Simulation summary

Task: estimate the DFT (LDA) result for iron-doped HfO2, antipolar orthorhombic phase (Pbca), 12.5% of cation sites doped, 3.12% of oxygen sites vacant as compensation (fully relaxed, single Hf28Fe4O62 SQS) (remark: not checked against measurements; an electronic state is unsure).
Answer: theoretical band gap (counting any defect levels) 0.8 eV

Task: estimate the r²SCAN+rVV10 result for monoclinic HfO2, space group P21/c, with Sc on 3.12% and Ta on 3.12% of cation sites (fully relaxed, single Hf30ScTaO64 SQS) (remark: not checked against measurements).
Answer: theoretical band gap (counting any defect levels) 4.1 eV

Q: What does HSE06 on r²SCAN+rVV10 geometries give for the P21/c monoclinic phase of ZrO2 with Y dopants at 6.25% of cation sites and charge-neutralizing O vacancies at 1.56% of sites (polar-phase (001) in-plane lattice, ε_∥ = 0%, this phase in its lowest-energy epitaxial orientation, single quasirandom Zr30Y2O63 supercell) (remark: not checked against measurements)?
A: The theoretical band gap (counting any defect levels) is 5.2 eV.

Task: estimate the HSE06 on r²SCAN+rVV10 geometries result for polar orthorhombic (Pca21) HfO2 with Mg on 3.12% of the cation sites and compensating vacancies on 1.56% of the O sites ((111) film at -2% biaxial strain, one quasi-random Hf31MgO63 cell, uniform polarization reversal with the polar and spacer layers swapping roles).
Answer: theoretical band gap (at the transition state) 5.7 eV

Task: estimate the DFT-HSE06 result for monoclinic (P21/c) HfO2 with Y on 3.12% and Gd on 3.12% of cation sites and compensating vacancies on 1.56% of O sites (fully relaxed, single Hf30YGdO63 SQS) (remark: not checked against measurements; 4f levels left out).
Answer: theoretical band gap (counting any defect levels) 5.1 eV

Task: estimate the HSE06 on r²SCAN+rVV10 geometries result for w-AlN:B with B at 4.17% of cation sites ((0001) film, biaxial strain ε = -2%, one Al46B2N48 quasirandom cell, lowest-lying unconstrained +P to −P path found, 48 f.u.).
Answer: theoretical band gap (at the transition state) 5.5 eV

Task: estimate the HSE06 on r²SCAN+rVV10 geometries result for w-AlN:B with B at 16.7% of cation sites ((0001) film, biaxial strain ε = -2%, one Al40B8N48 quasirandom cell, lowest-lying unconstrained +P to −P path found, 48 f.u.).
Answer: theoretical band gap (at the transition state) 5.6 eV

Q: What does HSE06 on r²SCAN+rVV10 geometries give for the P21/c monoclinic phase of HfO2 with La dopants at 6.25% of cation sites and charge-neutralizing O vacancies at 1.56% of sites (polar-phase (111) in-plane lattice, ε_∥ = +1%, this phase in its lowest-energy epitaxial orientation, single quasirandom Hf30La2O63 supercell) (remark: not checked against measurements)?
A: The theoretical band gap (counting any defect levels) is 5.1 eV.

Q: What does HSE06 on r²SCAN+rVV10 geometries give for w-Al0.83Sc0.17N:Lu with Lu at 12.5% of cation sites (σ = 0, Al34Sc8Lu6N48 SQS (one configuration), homogeneous P reversal, wurtzite → h-BN-like → inverted wurtzite)?
A: The theoretical band gap (at the transition state) is 3.0 eV.

Q: What does r²SCAN+rVV10 give for polar orthorhombic (Pca21) ZrO2 (film orientation (001), biaxial strain ε = -3%) (remark: not checked against measurements)?
A: The theoretical band gap is 4.3 eV.

Task: estimate the DD-PBE0 on r²SCAN+rVV10 geometries result for the Ruddlesden-Popper form of Sr3Ti2O7 (I4/mmm phase, (001) film, biaxial strain of 0%) (remark: not checked against measurements).
Answer: theoretical band gap 3.6 eV

Q: What does DFT (LDA) give for Si-substituted Hf0.5Zr0.5O2 with the tetragonal P42/nmc structure and an Si cation fraction of 12.5% (fully relaxed, single Hf14Zr14Si4O64 SQS) (remark: not checked against measurements; the tetragonal cell is distorted, and is tetragonal only on average)?
A: The theoretical band gap (counting any defect levels) is 4.0 eV.

Q: What does r²SCAN+rVV10 give for Ge-doped polar orthorhombic ZrO2 (Pca2₁) with Ge on 3.12% of cation sites (fully relaxed, single Zr31GeO64 SQS) (remark: not checked against measurements)?
A: The theoretical band gap (counting any defect levels) is 4.3 eV.

Q: What does HSE06 on r²SCAN+rVV10 geometries give for w-AlN:Er with Er at 4.17% of cation sites (fully relaxed, one Al46Er2N48 SQS, lowest unconstrained polarization switching pathway found for 48 f.u.) (remark: 4f levels left out)?
A: The theoretical band gap (at the transition state) is 4.9 eV.

Q: What does DFT (LDA) give for antipolar orthorhombic (Pbca) Hf0.5Zr0.5O2 with La on 6.25% of the cation sites and compensating vacancies on 1.56% of the O sites (clamped to the polar phase's (001) plane at +3% biaxial strain, in its own lowest orientation, one quasi-random Hf15Zr15La2O63 cell) (remark: not checked against measurements)?
A: The theoretical band gap (counting any defect levels) is 3.6 eV.

Q: What does HSE06 on r²SCAN+rVV10 geometries give for Sc-substituted perovskite SrHfO3 (1 Sc_Hf + 1 H_i per 8 f.u.) (stress-free P1 structure, lowest-energy arrangement identified) (remark: not checked against measurements)?
A: The theoretical band gap is 5.8 eV.

Task: estimate the DFT-r2SCAN result for Zn-Si co-doped h-BN-like AlN (25% Zn, 25% Si of cation sites), constrained to be planar (fully relaxed, single Al24Zn12Si12N48 SQS) (remark: the same calculation in HSE06 missed its lab check).
Answer: theoretical band gap (counting any defect levels) 2.2 eV

Task: estimate the DFT-HSE06 result for tetragonal (P42/nmc) ZrO2 with La on 3.12% of the cation sites, Ga on 3.12% of the cation sites and compensating vacancies on 1.56% of the O sites (stress-free, one quasi-random Zr30LaGaO63 cell) (remark: not checked against measurements; the tetragonal cell is distorted, and is tetragonal only on average).
Answer: theoretical band gap (counting any defect levels) 5.6 eV

Q: What does HSE06 on r²SCAN+rVV10 geometries give for TiO2 in the rutile structure with La on 2 of the Ti sites and H on 2 of the interstitial sites in 8 formula units (most stable ordering identified (P-1), optimized at zero stress) (remark: not checked against measurements; the rutile cell is probably only metastable; the rutile cell is partly reconstructed)?
A: The theoretical band gap is 4.4 eV.

Q: What does r²SCAN+rVV10 give for Mg and Si co-doped wurtzite GaN (4.17% and 4.17% of cation sites, respectively) (fully relaxed, single Ga44Mg2Si2N48 SQS) (remark: the same calculation in HSE06 missed its lab check)?
A: The theoretical band gap (counting any defect levels) is 2.4 eV.

Q: What does DFT (LDA) give for polar Pca2₁ ZrO2 containing Co on 6.25% of cation sites together with compensating O-site vacancies on 3.12% of O sites (fully relaxed, single Zr30Co2O62 SQS) (remark: not checked against measurements)?
A: The theoretical band gap (counting any defect levels) is 0.2 eV.

Q: What does HSE06 on r²SCAN+rVV10 geometries give for HfO2 with the antipolar Pbca structure (on a (001) polar-phase template at -2% epitaxial strain, each phase in its own minimum-energy orientation) (remark: not checked against measurements)?
A: The theoretical band gap is 6.0 eV.

Task: estimate the HSE06 on r²SCAN+rVV10 geometries result for polar Pca2₁ ZrO2 containing Ga on 6.25% of cation sites together with compensating O-site vacancies on 1.56% of O sites (stress-free, one SQS (Zr30Ga2O63), homogeneous switching, polar layers become spacers and spacers become polar).
Answer: theoretical band gap (at the transition state) 5.2 eV

Task: estimate the r²SCAN+rVV10 result for wurtzite GaN with Sc on 16.7% of the cation sites, with the dopants filling whole columns along c (stress-free, Ga40Sc8N48 cell) (remark: the same calculation in HSE06 missed its lab check).
Answer: theoretical band gap (counting any defect levels) 2.8 eV